Relaxed structures from a DFT study of Sn on Zn's site in MgZn7Se8 (F-43m)

They can include metastable forms and reference structures, such as a clean host or a free molecule. Learned potentials proposed many of the starting structures, and made any amorphous part.

A periodic cell (Mg8Se64SnZn55), relaxed in r2SCAN:
128
Lattice="-11.4043 0 11.4043 0 11.4043 11.4043 -11.4043 11.4043 0" pbc="T T T"
Mg -0.005 0.003 0.005
Zn -2.851 2.854 0.002
Zn -8.565 8.569 0.017
Zn -2.847 0.014 2.846
Zn -0.006 2.852 2.848
Zn -11.401 8.565 2.85
Zn -5.701 2.856 2.855
Zn -8.551 5.707 2.853
Zn -2.853 5.704 2.854
Zn -5.704 8.554 2.852
Zn -8.557 11.412 2.854
Se -4.276 4.278 4.277
Se -7.124 7.127 4.278
Se -9.972 9.978 4.274
Se -12.832 12.836 4.274
Zn -8.554 2.852 5.707
Zn -2.854 2.856 5.701
Zn -5.702 5.704 5.702
Zn -14.203 8.614 5.693
Zn -8.551 8.553 5.701
Zn -2.852 8.554 5.705
Zn -11.408 11.402 5.689
Mg -5.701 11.404 5.703
Zn -8.623 14.198 5.7
Mg -11.404 17.106 5.708
Se -7.128 4.275 7.13
Se -4.276 7.127 7.126
Se -12.802 10.004 7.14
Se -10.015 12.79 7.139
Se -9.943 7.155 7.159
Se -7.156 9.943 7.157
Se -15.653 12.865 7.16
Se -12.866 15.65 7.159
Zn -8.571 0.017 8.571
Zn -11.412 2.851 8.563
Zn -5.707 2.852 8.555
Zn -14.215 5.705 8.603
Zn -8.554 5.701 8.555
Zn -2.852 5.707 8.552
Zn -11.398 8.548 8.556
Zn -17.13 8.619 8.619
Zn -5.7 8.553 8.552
Zn -0.018 8.571 8.567
Zn -14.261 11.412 8.555
Zn -8.55 11.397 8.554
Zn -5.707 14.204 8.617
Zn -11.413 14.256 8.553
Zn -8.634 17.138 8.634
Se -7.156 7.155 9.945
Se -9.943 9.939 9.946
Se -12.862 12.857 9.947
Se -15.649 15.647 9.944
Se -9.98 4.268 9.98
Se -12.804 7.128 10.013
Se -15.673 10.001 10.014
Se -4.272 9.98 9.973
Se -18.541 12.834 9.985
Se -7.134 12.79 10.018
Se -10.014 15.669 10.017
Se -12.836 18.538 9.98
Zn -8.564 2.849 11.409
Zn -11.406 5.686 11.412
Zn -14.26 8.546 11.417
Zn -8.553 8.548 11.4
Zn -2.85 8.566 11.401
Zn -17.124 11.396 11.404
Mg -11.404 11.396 11.407
Zn -5.686 11.4 11.412
Zn -14.256 14.252 11.398
Zn -8.55 14.256 11.414
Mg -17.104 17.102 11.409
Zn -11.404 17.121 11.406
Mg -5.706 17.106 11.405
Se -12.838 4.269 12.837
Se -10.005 7.128 12.811
Se -18.541 9.978 12.844
Se -7.136 9.999 12.809
Se -15.673 12.782 12.794
Se -4.272 12.839 12.833
Se -12.791 15.667 12.794
Se -9.977 18.538 12.838
Se -15.655 7.153 12.869
Se -12.865 9.935 12.867
Se -21.357 12.861 12.867
Se -9.943 12.857 12.864
Se -18.572 15.642 12.866
Se -7.157 15.651 12.867
Se -15.645 18.573 12.859
Se -12.863 21.356 12.864
Zn -8.599 5.699 14.219
Zn -5.697 8.604 14.213
Zn -17.116 14.187 14.189
Zn -14.184 17.123 14.184
Zn -11.416 8.547 14.262
Zn -14.257 11.392 14.259
Zn -8.552 11.412 14.262
Zn -11.396 14.251 14.258
Se -15.444 15.456 15.434
Se -18.69 18.696 15.546
Se -21.357 15.645 15.647
Se -12.857 18.571 15.646
Se -15.642 21.36 15.642
Se -12.868 7.153 15.657
Se -15.652 9.939 15.654
Se -10.006 9.998 15.676
Se -12.79 12.782 15.676
Se -18.568 12.865 15.654
Se -7.157 12.865 15.655
Se -9.942 15.648 15.651
Zn -8.613 8.611 17.13
Zn -11.4 11.394 17.126
Zn -14.194 14.193 17.107
Sn -17.087 17.017 17.122
Mg -11.407 17.102 17.107
Mg -17.109 22.803 17.112
Se -12.844 9.98 18.543
Se -9.984 12.836 18.543
Se -15.654 12.871 18.567
Se -12.87 15.644 18.571
Se -21.369 18.578 18.579
Se -18.582 21.364 18.583
Se -15.523 18.726 18.709
Se -18.786 15.474 18.775
Zn -14.26 11.415 19.961
Se -12.867 12.862 21.358
Se -15.649 15.647 21.353
Se -18.576 18.577 21.369
Se -21.358 21.355 21.36

A periodic cell (Mg8Se64SnZn55), relaxed in r2SCAN with forces of up to 0.11 eV/Å left:
128
Lattice="-11.4043 0 11.4043 0 11.4043 11.4043 -11.4043 11.4043 0" pbc="T T T"
Mg -0.005 0.005 0.001
Zn -2.856 2.858 0.001
Zn -8.565 8.569 0.012
Zn -8.559 5.707 2.85
Zn -11.405 8.565 2.848
Zn -2.852 0.018 2.85
Zn -5.708 2.858 2.855
Zn -0.005 2.854 2.851
Se -4.275 4.28 4.276
Se -7.128 7.129 4.274
Se -9.977 9.978 4.271
Se -12.834 12.833 4.277
Mg -5.704 0.001 5.705
Zn -8.557 2.855 5.703
Zn -2.854 2.855 5.707
Zn -5.704 5.705 5.703
Zn -14.205 8.613 5.685
Zn -8.556 8.553 5.7
Zn -11.416 11.391 5.689
Mg -5.702 11.402 5.7
Zn -8.634 14.183 5.707
Mg -11.406 17.106 5.706
Se -7.13 4.276 7.13
Se -4.273 7.129 7.127
Se -12.808 9.998 7.138
Se -10.028 12.776 7.146
Se -9.948 7.158 7.157
Se -7.161 9.941 7.159
Se -15.65 12.864 7.162
Se -12.865 15.648 7.165
Zn -8.561 0.014 8.557
Zn -11.409 2.858 8.556
Zn -5.703 2.855 8.556
Zn -14.216 5.715 8.598
Zn -8.554 5.706 8.553
Zn -2.85 5.707 8.558
Zn -17.126 8.62 8.615
Zn -11.4 8.553 8.55
Zn -5.702 8.553 8.553
Zn -0.014 8.57 8.563
Zn -14.257 11.408 8.551
Zn -8.558 11.389 8.559
Zn -11.419 14.247 8.559
Zn -5.717 14.191 8.625
Zn -8.648 17.132 8.646
Se -7.157 7.158 9.947
Se -15.645 15.647 9.947
Se -9.979 4.276 9.978
Se -12.801 7.134 10.006
Se -9.948 9.933 9.95
Se -15.671 10.004 10.006
Se -4.273 9.978 9.975
Se -18.537 12.834 9.979
Se -7.144 12.778 10.028
Se -12.868 12.85 9.95
Se -10.026 15.659 10.027
Se -12.834 18.539 9.983
Zn -8.558 2.855 11.404
Zn -11.403 5.697 11.406
Zn -14.254 8.557 11.407
Zn -8.549 8.552 11.4
Zn -2.85 8.564 11.4
Zn -17.119 11.398 11.395
Mg -11.404 11.396 11.406
Zn -5.688 11.391 11.418
Zn -8.559 14.248 11.419
Zn -14.255 14.251 11.4
Mg -17.105 17.102 11.406
Zn -11.411 17.117 11.411
Mg -5.707 17.107 11.405
Se -12.832 4.276 12.83
Se -10.001 7.133 12.806
Se -18.536 9.983 12.834
Se -7.136 9.995 12.812
Se -15.675 12.785 12.788
Se -4.278 12.836 12.834
Se -12.795 15.663 12.794
Se -9.984 18.539 12.834
Se -15.65 7.162 12.859
Se -12.863 9.939 12.865
Se -21.352 12.867 12.862
Se -9.948 12.851 12.87
Se -18.569 15.647 12.867
Se -7.166 15.649 12.865
Se -15.646 18.572 12.856
Se -12.869 21.359 12.865
Zn -8.597 5.706 14.215
Zn -5.688 8.604 14.21
Zn -14.251 11.402 14.249
Zn -17.112 14.191 14.187
Zn -14.178 17.133 14.175
Zn -14.256 5.71 14.255
Zn -17.105 8.556 14.254
Zn -11.405 8.556 14.254
Zn -19.959 11.409 14.255
Zn -8.549 11.408 14.256
Zn -11.4 14.252 14.253
Se -15.432 15.469 15.423
Se -18.673 18.699 15.541
Se -12.859 7.161 15.649
Se -15.646 9.948 15.645
Se -18.566 12.868 15.65
Se -21.352 15.647 15.646
Se -9.948 15.648 15.645
Se -12.858 18.572 15.645
Se -15.645 21.359 15.644
Se -9.999 9.999 15.672
Se -12.787 12.786 15.674
Se -7.161 12.865 15.652
Zn -14.255 8.556 17.103
Zn -8.607 8.608 17.122
Zn -11.394 11.397 17.116
Zn -14.189 14.193 17.107
Sn -17.103 16.992 17.134
Mg -11.408 17.104 17.104
Se -12.836 9.984 18.534
Se -9.982 12.836 18.536
Se -15.653 12.872 18.563
Se -12.873 15.651 18.567
Se -21.366 18.578 18.574
Se -18.574 21.359 18.572
Se -15.525 18.732 18.69
Se -18.818 15.446 18.802
Zn -14.26 11.412 19.955
Se -12.867 12.869 21.349
Se -15.65 15.651 21.345
Se -18.575 18.578 21.364
Se -21.353 21.36 21.351

A periodic cell (Mg4Se32SnZn27), relaxed in r2SCAN with forces of up to 0.11 eV/Å left:
64
Lattice="0 11.4043 0 -11.4043 0 0 0 0 11.4043" pbc="T T T"
Mg -11.388 0.018 0.012
Zn -8.527 2.879 0.035
Zn -2.817 2.858 0
Mg -5.691 5.714 0.002
Zn -8.548 8.587 0
Se -4.231 1.367 1.366
Se -1.372 4.276 1.399
Se -10.038 7.173 1.366
Se -1.461 9.944 1.432
Se -7.129 10.033 1.4
Se -9.924 1.48 1.473
Se -7.132 4.273 1.503
Se -4.231 7.173 1.475
Zn -5.599 2.781 2.797
Zn -2.748 5.746 2.801
Zn -8.624 5.806 2.797
Zn -5.659 8.657 2.802
Zn -8.538 0.027 2.872
Zn -11.377 2.867 2.871
Zn -0.012 8.589 2.856
Zn -2.815 11.393 2.857
Se -3.961 4.107 4.148
Se -7.3 7.447 4.15
Se -1.376 1.407 4.276
Se -7.138 1.493 4.264
Se -9.912 4.267 4.264
Se -1.438 7.19 4.253
Se -10 10.029 4.275
Se -4.215 9.967 4.252
Sn -6.389 5.017 4.982
Mg -5.686 0.01 5.709
Mg -11.396 5.719 5.709
Zn -2.943 8.462 5.747
Zn -0.043 11.362 5.717
Zn -8.613 2.793 5.801
Zn -2.725 2.782 5.788
Zn -8.626 8.684 5.792
Se -4.419 6.986 6.984
Se -1.469 9.935 7.117
Se -10.035 1.372 7.163
Se -4.221 1.457 7.187
Se -1.422 4.264 7.196
Se -9.949 7.184 7.187
Se -7.141 9.985 7.197
Se -7.255 4.151 7.403
Zn -2.944 5.743 8.462
Zn -5.663 8.461 8.462
Zn -8.55 0.006 8.588
Zn -11.402 2.857 8.588
Zn -0.036 8.559 8.57
Zn -2.848 11.368 8.568
Zn -5.639 2.798 8.659
Zn -8.608 5.766 8.659
Se -1.456 1.446 9.945
Se -1.475 7.116 9.935
Se -4.291 9.93 9.934
Se -9.957 9.95 9.945
Se -7.128 1.416 10.022
Se -9.99 4.277 10.022
Se -4.21 4.258 9.968
Se -7.147 7.195 9.968
Zn -0.039 5.721 11.36
Zn -2.859 8.547 11.379
Zn -5.685 11.366 11.361

A periodic cell (Mg4Se32SnZn27, charge +2), relaxed in HSE06 with forces of up to 0.10 eV/Å left:
64
Lattice="0 11.4043 0 -11.4043 0 0 0 0 11.4043" pbc="T T T"
Zn -8.563 2.84 0.002
Zn -0.004 5.701 -0.001
Zn -5.703 11.4 0.002
Se -4.271 1.428 1.42
Se -7.15 4.253 1.428
Se -1.427 4.269 1.422
Se -9.976 7.132 1.42
Se -4.244 7.161 1.428
Se -7.136 9.975 1.422
Se -1.45 9.955 1.444
Se -9.949 1.457 1.457
Zn -2.84 0.003 2.834
Zn -5.775 2.787 2.781
Zn -0.003 2.845 2.844
Zn -8.62 5.626 2.779
Zn -2.784 5.779 2.778
Zn -11.4 8.566 2.833
Zn -5.627 8.62 2.781
Zn -8.559 11.403 2.841
Se -7.153 1.44 4.247
Se -9.964 4.249 4.248
Se -4.221 4.231 4.217
Se -7.172 7.182 4.217
Se -1.433 7.161 4.239
Se -4.245 9.97 4.241
Se -1.425 1.427 4.266
Se -9.975 9.981 4.265
Zn -8.631 2.77 5.63
Zn -2.786 8.617 5.623
Mg -5.697 0.005 5.694
Mg -11.401 5.707 5.693
Sn -5.718 5.685 5.71
Zn -0.005 11.399 5.698
Zn -2.782 2.786 5.771
Zn -8.618 8.621 5.769
Se -9.982 1.42 7.135
Se -4.251 1.442 7.15
Se -1.431 4.254 7.147
Se -9.963 7.152 7.148
Se -7.149 9.971 7.145
Se -1.428 9.976 7.129
Se -7.193 4.21 7.19
Se -4.225 7.179 7.167
Zn -5.635 2.773 8.629
Zn -0.008 2.838 8.56
Zn -2.784 5.626 8.616
Zn -8.631 5.766 8.624
Zn -5.776 8.619 8.615
Zn -0.002 8.556 8.554
Zn -8.564 11.394 8.559
Zn -2.848 11.402 8.554
Se -1.463 1.453 9.945
Se -9.95 9.941 9.945
Se -7.14 1.419 9.978
Se -4.251 4.25 9.961
Se -9.983 4.263 9.977
Se -1.423 7.133 9.971
Se -7.155 7.151 9.957
Se -4.272 9.982 9.971
Mg -11.397 0.006 11.395
Zn -2.847 2.842 11.403
Mg -5.698 5.707 11.396
Zn -8.561 8.554 11.4
Zn -2.838 8.568 11.392

A periodic cell (Mg4Se32SnZn27, charge +1, net moment 1 μB), relaxed in HSE06:
64
Lattice="0 11.4043 0 -11.4043 0 0 0 0 11.4043" pbc="T T T"
Zn -2.84 8.566 0.001
Se -4.256 1.415 1.401
Se -9.942 1.464 1.447
Se -7.152 4.254 1.44
Se -1.4 4.276 1.399
Se -9.991 7.15 1.401
Se -4.239 7.167 1.447
Se -7.13 10.006 1.399
Se -1.447 9.959 1.446
Zn -8.557 0.006 2.836
Zn -2.84 0 2.839
Zn -11.4 2.849 2.836
Zn -5.733 2.789 2.777
Zn -8.617 5.673 2.777
Zn -2.789 5.735 2.787
Zn -5.671 8.618 2.787
Zn -0.002 8.566 2.839
Se -4.143 4.14 4.142
Se -7.266 7.263 4.142
Se -7.155 1.454 4.236
Se -9.952 4.251 4.236
Se -1.448 7.167 4.238
Se -4.239 9.958 4.238
Se -1.402 1.416 4.255
Se -9.99 10.003 4.255
Zn -11.396 0.01 5.692
Mg -5.694 0.008 5.693
Zn -8.608 2.798 5.659
Zn -2.778 2.789 5.732
Mg -11.398 5.712 5.693
Sn -5.681 5.725 5.68
Zn -8.617 8.628 5.732
Zn -2.789 8.618 5.67
Se -9.985 1.421 7.13
Se -1.401 10.005 7.128
Se -4.237 1.454 7.154
Se -7.23 4.176 7.229
Se -1.441 4.254 7.151
Se -9.952 7.169 7.154
Se -7.152 9.964 7.151
Se -4.143 7.263 7.265
Zn -8.554 0.005 8.553
Zn -2.837 0.006 8.556
Zn -5.66 2.798 8.607
Zn -11.401 2.852 8.553
Zn -8.608 5.746 8.607
Zn -2.778 5.673 8.616
Zn -11.4 8.569 8.556
Zn -5.733 8.628 8.616
Se -1.448 1.465 9.94
Se -9.942 9.958 9.94
Se -7.132 1.421 9.984
Se -9.985 4.274 9.984
Se -4.237 4.251 9.95
Se -1.402 7.15 9.989
Se -7.155 7.169 9.95
Se -4.256 10.004 9.989
Mg -11.396 0.01 11.395
Zn -5.693 0.01 11.395
Zn -2.837 2.849 11.399
Zn -8.554 2.852 11.4
Zn -11.396 5.713 11.395
Mg -5.694 5.712 11.397
Zn -8.557 8.569 11.399

A periodic cell (Mg4Se32SnZn27), relaxed in HSE06:
64
Lattice="0 11.4043 0 -11.4043 0 0 0 0 11.4043" pbc="T T T"
Zn -2.837 2.834 0.005
Mg -5.702 5.704 0.007
Zn -2.866 8.54 0.034
Zn -8.572 8.569 0.004
Mg -0.002 11.403 0.002
Se -4.254 1.376 1.387
Se -9.941 1.465 1.434
Se -1.374 4.268 1.373
Se -10.03 7.152 1.386
Se -7.138 10.033 1.372
Se -7.163 4.243 1.457
Se -4.262 7.144 1.494
Se -1.46 9.946 1.459
Zn -5.73 2.748 2.771
Zn -0.006 2.834 2.836
Zn -2.809 5.648 2.808
Zn -8.66 5.675 2.768
Zn -5.759 8.597 2.808
Zn -8.572 11.401 2.836
Zn -0.034 8.541 2.864
Zn -2.866 11.37 2.865
Se -4.074 3.965 4.074
Se -7.446 7.335 4.068
Se -7.167 1.438 4.241
Se -9.969 4.238 4.241
Se -1.389 1.377 4.253
Se -1.494 7.144 4.26
Se -4.262 9.91 4.261
Se -10.03 10.019 4.253
Sn -5.485 5.927 5.48
Zn -11.371 0.036 5.705
Zn -2.771 2.747 5.73
Zn -8.534 2.872 5.685
Mg -0.008 5.704 5.7
Zn -8.66 8.635 5.729
Mg -5.702 11.397 5.701
Zn -2.808 8.597 5.757
Se -9.948 1.457 7.12
Se -7.093 4.312 7.093
Se -1.373 10.033 7.137
Se -4.243 1.437 7.166
Se -1.457 4.243 7.162
Se -9.968 7.164 7.167
Se -7.163 9.946 7.161
Se -4.071 7.333 7.442
Zn -8.547 0.019 8.546
Zn -11.385 2.857 8.547
Zn -5.686 2.872 8.533
Zn -8.534 5.719 8.534
Zn -0.005 8.569 8.571
Zn -2.837 11.401 8.571
Zn -2.77 5.674 8.658
Zn -5.729 8.634 8.658
Se -7.122 1.458 9.947
Se -1.435 1.465 9.94
Se -9.948 4.284 9.948
Se -9.94 9.971 9.94
Se -4.242 4.238 9.968
Se -7.167 7.164 9.967
Se -1.388 7.152 10.028
Se -4.254 10.019 10.028
Zn -5.706 0.036 11.369
Zn -8.548 2.858 11.385
Zn -11.371 5.7 11.369

A periodic cell (Mg4Se32SnZn27, charge +2), relaxed in DD-RSH-CAM:
64
Lattice="0 11.4043 0 -11.4043 0 0 0 0 11.4043" pbc="T T T"
Zn -8.564 2.84 0.002
Zn -0.005 5.702 -0.001
Zn -5.702 11.399 0.001
Se -4.271 1.426 1.42
Se -7.146 4.257 1.426
Se -1.427 4.268 1.423
Se -9.978 7.133 1.42
Se -4.248 7.158 1.426
Se -7.136 9.975 1.422
Se -1.444 9.961 1.438
Se -9.955 1.45 1.45
Zn -2.837 0.002 2.832
Zn -5.771 2.788 2.781
Zn -0.003 2.842 2.842
Zn -8.619 5.63 2.779
Zn -2.786 5.776 2.78
Zn -11.401 8.568 2.832
Zn -5.63 8.618 2.782
Zn -8.562 11.402 2.839
Se -7.151 1.438 4.248
Se -4.232 4.24 4.227
Se -9.966 4.251 4.25
Se -7.164 7.17 4.227
Se -1.431 7.157 4.243
Se -4.248 9.972 4.244
Se -1.425 1.426 4.266
Se -9.977 9.98 4.265
Zn -8.631 2.771 5.632
Zn -2.787 8.617 5.625
Mg -5.696 0.005 5.693
Mg -11.4 5.708 5.692
Sn -5.712 5.692 5.706
Zn -0.005 11.398 5.697
Zn -2.784 2.787 5.768
Zn -8.617 8.619 5.766
Se -9.986 1.417 7.136
Se -4.253 1.439 7.148
Se -1.43 4.257 7.143
Se -9.965 7.151 7.147
Se -7.146 9.973 7.142
Se -1.428 9.976 7.13
Se -7.183 4.22 7.178
Se -4.233 7.17 7.16
Zn -5.637 2.774 8.627
Zn -0.007 2.838 8.56
Zn -2.784 5.63 8.614
Zn -8.63 5.765 8.623
Zn -5.773 8.618 8.613
Zn -0.002 8.558 8.557
Zn -8.564 11.395 8.559
Zn -2.846 11.401 8.557
Se -7.141 1.418 9.981
Se -1.455 1.448 9.95
Se -9.985 4.263 9.98
Se -4.253 4.251 9.963
Se -7.153 7.15 9.96
Se -1.424 7.134 9.973
Se -9.955 9.948 9.95
Se -4.271 9.98 9.972
Mg -11.398 0.006 11.394
Zn -2.845 2.84 11.403
Mg -5.697 5.708 11.396
Zn -8.563 8.557 11.401
Zn -2.836 8.569 11.395

A periodic cell (Mg4Se32SnZn27, charge +1, net moment 1 μB), relaxed in DD-RSH-CAM:
64
Lattice="0 11.4043 0 -11.4043 0 0 0 0 11.4043" pbc="T T T"
Zn -2.84 8.566 0.002
Se -4.256 1.416 1.402
Se -9.948 1.458 1.441
Se -7.144 4.262 1.434
Se -1.402 4.276 1.401
Se -9.99 7.15 1.402
Se -4.247 7.159 1.442
Se -7.13 10.004 1.401
Se -1.44 9.966 1.439
Zn -8.556 0.007 2.836
Zn -11.399 2.85 2.836
Zn -5.735 2.79 2.778
Zn -8.616 5.671 2.778
Zn -2.79 5.735 2.789
Zn -5.671 8.616 2.789
Zn -0.003 8.566 2.839
Zn -2.84 11.403 2.839
Se -4.15 4.144 4.149
Se -7.262 7.256 4.149
Se -7.148 1.448 4.243
Se -9.958 4.258 4.243
Se -1.444 7.159 4.246
Se -4.247 9.963 4.246
Se -1.404 1.416 4.255
Se -9.99 10.002 4.255
Zn -11.396 0.01 5.692
Mg -5.693 0.009 5.692
Zn -8.606 2.8 5.658
Zn -2.779 2.79 5.734
Mg -11.397 5.713 5.692
Sn -5.678 5.728 5.677
Zn -8.616 8.627 5.734
Zn -2.79 8.616 5.67
Se -9.983 1.422 7.131
Se -4.245 1.448 7.147
Se -1.435 4.262 7.143
Se -9.958 7.161 7.147
Se -7.144 9.971 7.143
Se -1.402 10.004 7.129
Se -7.221 4.186 7.22
Se -4.15 7.256 7.261
Zn -8.553 0.004 8.552
Zn -2.837 0.007 8.555
Zn -5.659 2.8 8.605
Zn -11.402 2.853 8.552
Zn -8.606 5.747 8.605
Zn -2.779 5.671 8.615
Zn -11.399 8.569 8.555
Zn -5.735 8.627 8.615
Se -1.442 1.458 9.947
Se -9.948 9.964 9.947
Se -7.132 1.422 9.982
Se -9.984 4.274 9.983
Se -4.245 4.258 9.957
Se -7.148 7.162 9.957
Se -1.403 7.15 9.989
Se -4.256 10.003 9.989
Mg -11.396 0.01 11.395
Zn -5.693 0.01 11.395
Zn -2.837 2.85 11.398
Zn -8.553 2.853 11.401
Zn -11.396 5.713 11.395
Mg -5.693 5.713 11.396
Zn -8.557 8.569 11.398

A periodic cell (Mg4Se32SnZn27), relaxed in DD-RSH-CAM with forces of up to 0.21 eV/Å left:
64
Lattice="0 11.4043 0 -11.4043 0 0 0 0 11.4043" pbc="T T T"
Mg -0.001 0 0.001
Zn -2.838 2.835 0.005
Mg -5.7 5.706 0.007
Zn -2.868 8.538 0.036
Zn -8.57 8.568 0.004
Se -4.253 1.376 1.388
Se -9.947 1.459 1.429
Se -1.375 4.269 1.374
Se -10.03 7.153 1.387
Se -7.138 10.033 1.373
Se -7.154 4.251 1.452
Se -4.27 7.136 1.494
Se -1.454 9.953 1.452
Zn -5.733 2.747 2.772
Zn -0.006 2.835 2.837
Zn -2.813 5.646 2.812
Zn -8.661 5.671 2.77
Zn -5.761 8.593 2.811
Zn -8.571 11.401 2.837
Zn -0.037 8.539 2.866
Zn -2.868 11.368 2.867
Se -4.085 3.968 4.085
Se -7.444 7.324 4.079
Se -7.163 1.431 4.251
Se -1.39 1.376 4.252
Se -9.975 4.242 4.251
Se -1.494 7.136 4.268
Se -4.27 9.911 4.269
Se -10.03 10.018 4.252
Sn -5.476 5.936 5.471
Zn -11.368 0.039 5.707
Zn -2.772 2.747 5.734
Zn -8.526 2.88 5.687
Mg -0.008 5.706 5.699
Zn -8.661 8.634 5.732
Mg -5.7 11.397 5.699
Zn -2.812 8.593 5.759
Se -9.942 1.462 7.121
Se -7.068 4.337 7.068
Se -1.374 10.032 7.136
Se -4.252 1.431 7.162
Se -1.452 4.251 7.154
Se -9.975 7.154 7.162
Se -7.154 9.951 7.153
Se -4.082 7.321 7.44
Zn -8.546 0.017 8.545
Zn -11.387 2.859 8.546
Zn -5.688 2.88 8.526
Zn -8.526 5.718 8.526
Zn -0.005 8.568 8.57
Zn -2.838 11.401 8.57
Zn -2.771 5.671 8.659
Zn -5.733 8.633 8.659
Se -7.122 1.463 9.942
Se -1.43 1.459 9.946
Se -9.943 4.284 9.943
Se -9.946 9.976 9.945
Se -4.252 4.243 9.975
Se -7.163 7.154 9.974
Se -1.389 7.153 10.029
Se -4.253 10.018 10.029
Zn -5.708 0.039 11.366
Zn -8.547 2.859 11.387
Zn -11.368 5.698 11.366
